Calculated properties

We ran the study of a defect (r2SCAN+rVV10, against HSE06's band edges, with one trapped carrier's self-interaction removed) on a B atom occupying a C lattice site in triclinic Tl₄SiCS₆ in P1̄ and found that its defect formation energy for a midgap Fermi level, minimized over the allowed atomic chemical potentials is -0.51 eV.
When interstitial H in Zn4Sb2Te3 in P2221 is calculated with the study of a defect (r2SCAN+rVV10, against HSE06's band edges), the defect formation energy for a midgap Fermi level, minimized over the allowed atomic chemical potentials is 1.28 eV.
We ran the study of a defect (r2SCAN+rVV10, against HSE06's band edges) on an interstitial H atom in trigonal ZnBe₃Te₄ in P3m1 and found that its defect formation energy for a midgap Fermi level, minimized over the allowed atomic chemical potentials is 1.18 eV.
We ran the study of a defect (r2SCAN, against HSE06's band edges) on P on S's site in Sm3AlS6 in Cmc21 and found that its defect formation energy for a midgap Fermi level, minimized over the allowed atomic chemical potentials is 1.20 eV.
When an interstitial H atom in monoclinic NiOs₁₅As₃₂ in C2/m is calculated with the study of a defect (r2SCAN, against HSE06's band edges), the defect formation energy for a midgap Fermi level, minimized over the allowed atomic chemical potentials is 1.35 eV.
We ran the study of a defect (r2SCAN+rVV10, against HSE06's band edges) on interstitial H in HgBeTe2 in I-42d and found that its defect formation energy for a midgap Fermi level, minimized over the allowed atomic chemical potentials is 2.05 eV.
We ran the study of a defect (r2SCAN+rVV10, against HSE06's band edges) on an Al atom occupying a Sn lattice site in triclinic Li₂Sn₃O₇ in P1̄ and found that its defect formation energy for a midgap Fermi level, minimized over the allowed atomic chemical potentials is 1.31 eV.
We ran the study of a defect (r2SCAN, against HSE06's band edges) on an interstitial F atom in tetragonal AlGeAsO₆ in P4₂nm and found that its defect formation energy for a midgap Fermi level, minimized over the allowed atomic chemical potentials is 5.81 eV and its F_i formation energy (E_F at midgap, elemental F reference) is 3.01 eV.